Computed values

When a free-standing (111) film of 8 cation layers cut from polar orthorhombic (Pca21) Hf0.5Zr0.5O2 (polar axis c, Hf and Zr in alternate planes, with 4 × (O replaced by 2 F) on each face per 45 Å² cell) is calculated with r2SCAN on r2SCAN+rVV10 geometries (remark: not checked against measurements), the energy of the parent bulk crystal relative to the bulk monoclinic (P21/c) phase is 54.6 meV per cation and the vacuum level on the side the polarization points toward minus that on the opposite side is -2.82 eV.